First-principles data

Within HSE06, GeSi5 (space group P3m1, No. 156) is found to have a calculated band gap of 1.11 eV.
Within PBE+D3(BJ), Mo3ReS8 (space group P-6m2) (+2% biaxial strain in the (0001) plane) is found to have a calculated band gap of 0.00 eV.